First-principles data

According to HSE06, Ce2IrPtSi2 (Imm2) (1 + 1 superlattice) has a density of states within about 0.4 eV of the Fermi energy of 0.758 states/eV per atom.
At the WC level, Co1 La2 Ni1 (P-3m1, #164) ((1,1) superlattice) shows a density of states within about 0.4 eV of the Fermi energy of 0.801 states/eV per atom.
At the SCAN level, La1 O1 Rh2 Si2 (I4/mmm, #139) shows a density of states within about 0.4 eV of the Fermi energy of 0.380 states/eV per atom.
According to r²SCAN, Ag4 Ga1 In1 (C2/m, #12) ((2,2) superlattice) (remark: doubtful: the k-mesh, or the interpolation on it, may be too coarse) has a density of states within about 0.4 eV of the Fermi energy of 0.279 states/eV per atom.
At the HSE06 level, Ir2 Li1 Sn2 (Pmmn, #59) shows a density of states within about 0.4 eV of the Fermi energy of 0.309 states/eV per atom.
According to vdW-DF-cx, Nb5RuSiGe (Pmm2) (1 + 1 superlattice) has a density of states within about 0.4 eV of the Fermi energy of 0.543 states/eV per atom.
At the TM level, Ru2 V1 Zn1 (Fm-3m, #225) shows a density of states within about 0.4 eV of the Fermi energy of 0.818 states/eV per atom.
At the r2SCAN-L level, Al1 Ca2 Pt2 (Immm, #71) shows a density of states within about 0.4 eV of the Fermi energy of 0.425 states/eV per atom.